r²SCAN+rVV10 gives the etch step (*O)(*Si)(*SiCl)SiCl + HCl(g) → (*O)(*Si)SiCl2 + *SiHCl (HCl breaking the Si-Si dimer bond; O inserted in one of its back bonds) on (100) silicon with a 2×1 dimer reconstruction and every dimer atom singly Cl-terminated (computational cell spanning 1.18 nm² in the surface plane) (remark: its k-points omit Γ, so the gap may be too wide) a calculated gap of the thin slab with its surface states (before the step) of 1.71 eV and a calculated gap of the thin slab with its surface states (after the step, with any gaseous product gone) of 1.70 eV.

optB88-vdW//rev-vdW-DF2 predicts that the reaction Ir(hfac)(CO)2* → Ir(hfac)(CO)* + CO* on Ir(111) precovered with 1.2 hfac per nm² (1.61 nm² cell, hfac: hexafluoroacetylacetonate) (remark: the same calculation in rev-vdW-DF2 missed its lab check on clean surfaces' barriers) has an activation barrier from the adsorbed reactant of 0.40 eV, an energy of the transition state relative to the gas-phase reactant of -2.65 eV and an energy of the transition state less that on the clean surface, both relative to the gas of -0.10 eV.

hybrid DFT (HSE06) gives C on O's site next to interstitial Li in α-quartz SiO2 in P3221 (net spin 1 μB at charge 0 and 0 μB at charge -1) (remark: such values missed their lab check) an emission width at 0 K (electron capture at charge 0) of 0.67 eV and an emission width at 0 K (hole capture at charge -1) of 0.67 eV.

RPBE at r²SCAN's lattice gives the (N_O + Znᵢ) complex in wurtzite ZnO (C1 geometry, q = +1) a mean distance from N to 3 Zn neighbours (for the defect's N) of 1.954 Å.

PBEsol ΔSCF on r²SCAN+rVV10 geometries gives a surface Ga atom (bonded to 3 N, and to Cl of the adsorbate; 0.2 Å below the adsorbate-free surface's top heavy atom; one of 2 alike) beside reacted SiHCl3 (split into Cl2HSi (on Ga and N) and Cl (on Ga)) on clean GaN(101̄0) surface (coverage = 1.01/nm2) (remark: its lab check passed, but had no case like this; other products may be lower) a core-level Ga 2p3/2 binding-energy shift (relative to the substrate's own line) of 0.42 eV.

HSE06 on r²SCAN geometries gives a Ga atom (bonded to 4 O at 1.82 to 1.90 Å) (the 2nd highest in coupling of 4 such) in amorphous GaZnO_x (Ga/Zn = 2/1) (melt-quench model no. 7, without defects) (remark: such values missed their lab check; a learned potential made the glass) a quadrupole coupling C_Q of ⁷¹Ga of 15.8 MHz.

hybrid DFT (HSE06) predicts that interstitial O near the interface of amorphous Al2O3 on bixbyite In2O3(001) (2.7 Å into the amorphous Al2O3 from interface 2, bonded to 1 Al + 1 In + 1 O at charge +2, bonded to 2 Al + 2 In at charge -2) (remark: one site in one model; not converged with the cell's size; its depth differs with its charge; this method missed its lab check) has a transition level above valence band of bixbyite In2O3 (+2/0) of 1.29 eV, a transition level below conduction band of bixbyite In2O3 (+2/0) of 1.31 eV, a transition level above valence band of amorphous Al2O3 (+2/0) of 0.94 eV and a transition level below conduction band of amorphous Al2O3 (+2/0) of 4.50 eV.

r²SCAN-D4/SMD//B3LYP-D4 gives acid-promoted Ge-O bond hydrolysis of GeF₃-OSi(OH)₃ by H₃O⁺ in aqueous solution (cluster model of Ge silicate) (3 additional explicit water molecules, 1 M etchant, associative mechanism) (remark: this method missed its lab check) a Gibbs energy of the fourth transition state relative to the separated reactants (Ge-O breaks and 2 H transfers, 25 °C) of 13.5 kJ/mol and a Gibbs energy of the product complex relative to the separated reactants (25 °C) of -12.8 kJ/mol.

DFT-PBEsol gives rutile TiO2 with 1 In for Ti and 1 P for Ti in 16 formula units (lowest arrangement found, stress-free, space group Cm) (remark: not checked against measurements) a lowest zone-center optical phonon (48-atom cell, no LO-TO splitting) of 67 cm-1 and a highest zone-center optical phonon (48-atom cell, no LO-TO splitting) of 876 cm-1.

PBEsol on HSE06 geometries predicts that S on N's site next to Zr on Al's site in wurtzite AlN in P63mc (charge 0, spin 1, about C3v symmetry, nucleus: Al with 3 N at 1.85 to 1.87 Å and 1 S at 2.19 Å, 3.77 Å from the atom with the most spin, mean of 3 alike) (remark: the isotropic part lacks core polarization) has an isotropic ²⁷Al hyperfine coupling a of 18.0 MHz and an axial ²⁷Al hyperfine coupling b (A∥ = a + 2b) of 1.45 MHz.

DFT (r2SCAN) gives a Ga atom (bonded to 4 O at 1.80 to 1.89 Å) in amorphous 3:2:1 indium-gallium-zinc oxide (melt-quench model no. 6, without defects) (remark: such values missed their lab check; a learned potential made the glass) a quadrupole coupling C_Q of ⁷¹Ga of 20.6 MHz and a field-gradient asymmetry η of 0.52.

LAK on r²SCAN geometries predicts that an O atom (bonded to 3 Ga; 2.54 Å from the defect) at an O vacancy (charge +2; the missing O was bonded to 3 Ga; nearest metals Ga at 1.4 Å, Ga at 2.0 Å, Ga at 2.3 Å, Ga at 2.7 Å and Ga at 3.3 Å) in Ga₂O₃ (amorphous) (remark: such values missed their lab check; a learned potential made the glass; the sign means little, as η is near 1) has a quadrupole coupling C_Q of ¹⁷O of 4.79 MHz.